DFT results

Q: What does LAK on r2SCAN geometries give for R3m-phase InGaZnO4 doped on the Zn site at Ti/(Ti + Zn) = 25 at.% (3.1×10²¹ Ti atoms/cm³) (Ga and Zn ordered into separate layers, periodic C_1h impurity centers in the neutral charge state, lattice vectors from r2SCAN before doping, SOC off) (remark: not checked against measurements; another form is close in energy, and other methods may prefer it; the valence band edge is ill-defined)?
A: The mean energy of the second-lowest majority-spin Ti d level in the conduction band (above the valence band edge) is 4.21 eV, the bottom of the second-lowest majority-spin Ti d level in the conduction band (above the valence band edge) is 3.94 eV, the top of the second-lowest majority-spin Ti d level in the conduction band (above the valence band edge) is 4.29 eV, the filling of the second-lowest majority-spin Ti d level in the conduction band is 0.0 % and the share on Ti of the second-lowest majority-spin Ti d level in the conduction band is 74 %.

Q: What does DFT-r2SCAN give for α-Ga2O3:Ti (R-3c) with Ti_Ga on 3.12% of Ga sites, 1.3×10²¹ cm⁻³ (periodic neutral doping, host r2SCAN lattice, site symmetry 1, without spin-orbit coupling) (remark: not checked against measurements; another form is close in energy, and other methods may prefer it; dopant states pin the Fermi level, so the carrier count is an estimate)?
A: The mean energy of the second-lowest majority-spin Ti d level in the conduction band (above the valence band edge) is 4.69 eV, the bottom of the second-lowest majority-spin Ti d level in the conduction band (above the valence band edge) is 4.57 eV, the top of the second-lowest majority-spin Ti d level in the conduction band (above the valence band edge) is 4.77 eV, the filling of the second-lowest majority-spin Ti d level in the conduction band is 0.0 % and the share on Ti of the second-lowest majority-spin Ti d level in the conduction band is 81 %.